Simulation summary

iridium (Ir) (Fm-3m, no. 225), suspended (100)-oriented film, 4.04 nm in thickness,, 21-monolayer film, J ∥ [011], 300 K
functional: PBEsol + non-self-consistent spin-orbit coupling on rescaled r2SCAN geometries
remark: not checked against measurements; a lower magnetic state may have been missed
ballistic conductance per unit width G/W: 78.9 G₀/nm
ballistic conductance per unit cross-sectional area: 1.52 ×10¹⁵ S/m²
ballistic G/A as a fraction of the bulk value: 0.782
conductivity relative to bulk at the same constant relaxation time: 0.673

hydroxylated α-cristobalite SiO2(101) (single silanols, 4.9 OH/nm²), band of the bend of OH bonded to Si (the 2nd highest in wavenumber of 3 such; one mode per cell) at the reacting site after the step O-H* + SiMe2(NMe2)2 → O-SiMe(NMe2)2* + CH4, A_cell = 1.6 nm²
functional: r2SCAN+rVV10
remark: not checked against measurements; the product may have lower forms
infrared intensity per cell for polarization perpendicular to the surface: 24 km/mol

hydroxylated monoclinic ZrO2(-111) with 4.5 bridging OH nm⁻², reaction O-[C3H9Si]* + MoO2Cl2 → O-MoO2Cl* + [C3H9Si]Cl at a full inhibitor layer of (dimethylamino)trimethylsilane (bound by SiMe3(NMe2) + H* → SiC3H9* + C2H7N; 3.0 per nm²), slab cell with a surface area of 1.33 nm²
functional: HSE06-D3(BJ)//r2SCAN+rVV10
remark: not checked against measurements
reaction energy from the separated reactants to the adsorbed products: -1.31 eV
net reaction energy with reactants and products at infinite separation: -0.97 eV

bare TiN (100) substrate, surface Ti atom (bonded to 5 N, and to N of the adsorbate; 0.2 Å above the adsorbate-free surface's top heavy atom) beside the adsorbed product of the step SiMe3(NMe2) → SiMe3* + NMe2*, adsorption density 0.86 nm⁻²
functional: PBEsol ΔSCF on r2SCAN+rVV10 geometries
remark: its lab check passed, but had no case like this; its calibration, in a metal, may not carry over; the product may have lower forms
Ti 2p3/2 binding energy (referenced to the Fermi level, calibrated to one measured line): 455.11 eV

the gas-phase ion-pair formation e⁻ + RuCl4 → RuCl3⁺ + Cl⁻ + e⁻
functional: PBE0-D3(BJ)//ωB97X-D3(BJ)
remark: not checked against measurements; a ground state's spin is unsure
0 K thermochemical limit for the reaction: 8.40 eV

gas-phase protolysis MoCp(CO)2(NO) + HI → MoI(CO)2(NO) + CpH
functional: PW6B95-D3(BJ)//ωB97X-D3(BJ)
remark: the same calculation in ωB97M-V missed its lab check on activation energies; the saddle lies below the separated products
H(TS) − H(separated reactants) at 298 K on the singlet (S = 0) surface: 88.4 kJ mol⁻¹

Ti(CH3)Cl3 adsorbed on Al-terminated γ-TiAl(110)
functional: detailed balance with unit sticking on optB88-vdW//rev-vdW-DF2
remark: the same calculation in rev-vdW-DF2 missed its lab check on binding energies
log10 k_des(200 °C) in s⁻¹: -5.9
log10 k_des(300 °C) in s⁻¹: -1.7
log10 k_des(400 °C) in s⁻¹: 1.3

rutile TiO2, (101) film clamped to the lattice of RuO2, space group P21/c
functional: DFT (LDA)
remark: not checked against measurements
strain energy E_strain relative to the zero-stress cell: 15.2 meV per formula unit
average in-plane stress (tensile positive): -5.3 GPa
in-plane strain imposed via the basal lattice parameter (positive = tensile): -2.67 %
εin-plane imposed through lattice constant c (tensile strain positive): 5.42 %

bare RuAl (110) substrate, surface Ru atom (bonded to 6 Al and 4 Ru, and to N of the adsorbate; 0.2 Å above the adsorbate-free surface's top heavy atom) beside reacted SiMe3(NHSiMe3) (split into C5H16NSi2 (on Ru) and CH3 (on Ru)), adsorption density 1.00 nm⁻²
functional: r2SCAN+rVV10
remark: other products may be lower
shortest Ru–Al bond length: 2.57 angstrom
longest Ru–Al bond: 2.66 angstrom
minimum bond distance r_min(Ru–Ru): 3.00 angstrom
longest Ru–Ru bond length: 3.08 angstrom
distance from surface Ru to the bonded N atom of the adsorbate: 2.22 angstrom

reaction MoCl4* + SiCl3* → MoCl3* + SiCl4* on Si-terminated hexagonal MoSi2(10-11)
functional: rev-vdW-DF2
remark: this method puts whole depositions too far uphill; the surface itself rearranges
reaction energy for separately adsorbed reactants and products: -0.24 eV

Ag at the Σ7 (21-30) symmetric tilt boundary about [0001] in hcp Ru, substitutional solute on the Ru site, 1.64 atoms nm⁻²
functional: DFT (r2SCAN)
minimum Ag-Ru internuclear distance: 2.72 angstrom
q_Bader(Ag solute): -0.02 e
segregation-induced normal expansion of the grain boundary, relative to the undecorated boundary: 0.06 angstrom

the Al adatom on Al/Cu-terminated C2/m CuAl(20-1), top atoms shifted to the lowest form found in the cut's own cell, cell with β = 125°
functional: RPBE + transition-state theory with r2SCAN vibrations
remark: the same calculation in r2SCAN missed its lab check on pure metals' adatoms; this form of the face wouldn't be stable in equilibrium
lg D_defect (D in cm²/s, 300 °C, along [0-10]): -6.5
base-10 logarithm of the surface mass-transport coefficient δD in cm³ s⁻¹ in the [0-10] direction at 100 °C, stoichiometric material: -18.6
base-10 logarithm of the surface mass-transport coefficient δD in cm³ s⁻¹ in the [0-10] direction at 300 °C, stoichiometric material: -15.6
base-10 logarithm of the surface mass-transport coefficient δD in cm³ s⁻¹ in the [0-10] direction at 400 °C, stoichiometric material: -14.7

gaseous CF3C≡CF, name: tetrafluoropropyne
functional: binary-encounter-Bethe (BEB) theory on Hartree-Fock orbitals with an ωB97M-V threshold
remark: not checked against measurements
energy of the electron-impact ionisation cross-section maximum: 110 eV

amorphous InGaZnO4 cooled from the melt at 270 K/ps, O atom (bonded to 1 In, 2 Ga and 1 Zn; 2.51 Å from the defect) at an O vacancy holding two H (charge 0; as two H on metals; the missing O was bonded to 2 In and 2 Zn; nearest metals Zn at 1.8 Å, Zn at 2.0 Å, In at 2.2 Å, Ga at 3.4 Å and Ga at 3.5 Å)
functional: HSE06 on r2SCAN geometries
remark: such values missed their lab check; a learned potential made the glass; includes a lasting rearrangement of the glass
¹⁷O quadrupolar coupling constant C_Q: 2.37 MHz

diamond cubic silicon (Fd-3m, no. 227), Al_Si–Cu_i pair, most favourable atomic arrangement for each defect charge
functional: DFT (r2SCAN)
Ω_rel at q = 0: 9.5 Å³
rate of change of formation energy with (001) in-plane biaxial tensile strain at charge 0: -73 meV/%
rate of change of the formation energy with uniaxial-stress tensile strain along [110], q = 0, lowest value over orientations: -44 meV/%
rate of change of the formation energy with uniaxial-stress tensile strain along [110], q = 0, highest value over orientations: -24 meV/%

nucleophilic cleavage of the Si–Cl bond in Si(SiH3)3–Cl (a cluster model for Si following a halogen etch) by the F⁻ anion in aqueous media, 6 additional explicit H₂O, etchant at 1 mol L⁻¹, associative reaction path
functional: ωB97M-V/SMD//B3LYP-D4
remark: this method missed its lab check; no saddle was found, so a constrained structure stands in for it
first transition-state free energy referenced to the reactants at infinite separation (silicon–fluorine bond formation, 25 °C): 22.5 kJ mol⁻¹
ΔG‡(TS2) with respect to the separated reactants for Si–Cl bond scission at 25 °C: 24.4 kJ mol⁻¹

Si2=N• dangling bond near the Si3N4/polar Al0.25Ga0.75N interfaces, 3.3 Å into the amorphous Si3N4 from interface 2, the N face, (000-1), of Al0.25Ga0.75N against Si3N4, total charge 0, reaction: N• + H2 → N-H + H
functional: DFT (r2SCAN)
remark: one path at one site in one model; the released atom ends up bonded, not free; more than one step, with one saddle converged; not checked against measurements
reverse energy barrier: 1.73 eV

the Σ53 (6-41)[11-2] symmetric tilt grain boundary in fcc Cu
functional: DFT (r2SCAN)
remark: may depend on the cell's size
radius of the largest sphere that contains no nucleus: 1.82 angstrom

HZO (HfZrO4) (P21, no. 4), Ta_Hf, ordered alloy
functional: DFT (r2SCAN)
Bader charge of the Ta atom in charge state +1: 3.05 e
Bader charge of the Ta atom in charge state 0: 2.69 e
Bader charge of the Ta atom in charge state -1: 2.35 e
Bader charge of the Ta atom in charge state -2: 1.98 e
Bader charge of the Ta atom in charge state -3: 1.85 e

pair of neutral Be and Xe atoms in vacuum, b = 0 trajectory on the lowest electronic state found, as a function of relative translational energy
functional: scalar-relativistic CCSD(T)
remark: not checked against measurements
minimum interatomic separation R_min in a collision at 1000 eV: 0.3823 angstrom
minimum interatomic separation R_min in a collision at 3000 eV: 0.2369 angstrom

rock-salt magnesia, C_O, charge +2, spin 1, about C2v symmetry, nucleus: Mg with 5 O at 2.01 to 2.14 Å and 1 C at 2.29 Å, 2.29 Å from the atom with the most spin, mean of 2 alike
functional: hybrid DFT (HSE06)
remark: this charge is never the stable one; the isotropic part lacks core polarization
isotropic HFCC of magnesium-25: -5.13 MHz
anisotropic ²⁵Mg hyperfine coupling constant b (A∥ = a + 2b): -1.03 MHz

neutral aqueous hydrolysis of Ga(OH)2(H2O)–AsH2 (a cluster mimicking GaAs) at the Ga–As bond, pure-water hydrolysis, 3 explicit water molecules added
functional: PBE0-D3(BJ)/SMD//B3LYP-D4
remark: this method missed its lab check; rough, as its top isn't a saddle; the metal has fewer neighbors than in many solids, so may react far more easily than its film; the metal may hold too few waters; ωB97M-V's barriers on metals are below measured ones
ΔG‡ at 25 °C (maximum rise in G from the reactants or any prior minimum): 100.3 kJ mol⁻¹
base-10 logarithm of the per-bond Eyring rate (s⁻¹) in neat water at 25 °C: -4.8

gas-phase DI channel e⁻ + POCl → 2e⁻ + PO⁺ + Cl
functional: B2GP-PLYP-D3(BJ)//ωB97X-D3(BJ)
remark: not checked against measurements
0 K thermochemical limit for the reaction: 12.04 eV

zinc-blende aluminum antimonide, Cr_i
functional: r2SCAN+rVV10
remark: the guest may have taken a host atom's site
Bader charge of the Cr atom in charge state -1: 0.48 e

gaseous SiH(CF3)⁺, doublet, cation of: hydrido(trifluoromethyl)silicon
functional: ωB97X-D3(BJ)
interatomic distance d(Si-H): 1.491 angstrom
interatomic distance d(Si-C): 1.981 angstrom
C–Si–H angle: 113 °

the gas-phase dissociative electron attachment e⁻ + GeH2Et2 → GeH2Et + C2H5⁻
functional: PBE0-D3(BJ)//ωB97X-D3(BJ)
remark: not checked against measurements
0 K thermochemical limit for the reaction: 3.46 eV

zinc-blende SiGe, Zn_i, ordered alloy, lowest-energy configuration for each charge state
functional: DFT (r2SCAN)
remark: not checked against measurements
Ω_rel at q = 0: 13.2 Å³
rate of change of formation energy with (001) in-plane biaxial tensile strain at charge 0: -90 meV/%
∂E_form/∂ε for [110] uniaxial loading with free lateral relaxation, tensile strain positive, charge 0: -44 meV/%

P21/c monoclinic phase of Hf0.5Zr0.5O2 with Gd dopants on 12.5% of cation sites and Nb co-dopants on 12.5%, stress-free, Hf12Zr12Gd4Nb4O64 SQS supercell, one configuration
functional: DFT (r2SCAN)
remark: not checked against measurements; 4f levels left out
calculated band gap (counting any defect levels): 3.30 eV

TiSi2 (Cmcm), Co on Ti's site
functional: RPBE + defect scattering theory
remark: not checked against measurements
Δρ0,avg/c in the dilute limit: 128 μΩ cm per at.%

bare Mo(110), reaction MoOF4 → MoF4* + O* at a full inhibitor layer of acetylacetone (enol) (bound by Hacac → C5H7O2* + ½ H2; 3.3 per nm²), 1.54 nm² cell
functional: rev-vdW-DF2//r2SCAN+rVV10
remark: not checked against measurements; from a constrained structure, not a true saddle
TS energy relative to separated reactants: 0.46 eV
transition-state energy difference between the inhibited and uninhibited surfaces (inhibited − uninhibited, each at its best site): 3.93 eV

CuCl2 (001) surface, reaction Cu* + 2 Cl* + THF(g) → Cu vacancy + CuCl2(THF)(g) at a top Cu atom (originally bonded to 4 Cl), A = 1.67 nm² per surface cell
functional: HSE06-D3(BJ)//r2SCAN+rVV10
remark: not checked against measurements; a lower magnetic state may exist; its electronic state is in doubt
overall ΔE per removed atom: 2.67 eV

bixbyite In2O3 (Ia-3), vanadium (V, which isn't a vacancy) on In's site, in its lowest form at each charge
functional: DFT (r2SCAN)
remark: not checked against measurements
Ω_rel for q = +2 with EF at the valence-band maximum: -5.9 Å³
charge-state +2 relaxation volume, Fermi level pinned to the conduction band edge: 4.9 Å³
min. slope of formation energy vs. (001) biaxial tensile strain across orientational variants of the defect, q = +2, EF = VBM: 39 meV/%
largest (most positive) strain derivative of the formation energy among defect orientations, (001) biaxial tension, charge state +2, Fermi level at the valence band maximum: 76 meV/%
rate of change of the formation energy with uniaxial-stress tensile strain along [110], q = +2, Fermi energy at the valence band edge, lowest value over orientations: -10 meV/%
maximum strain derivative of the defect formation energy over orientations, uniaxial tension along [110], charge state +2, Fermi level at the VBM: 37 meV/%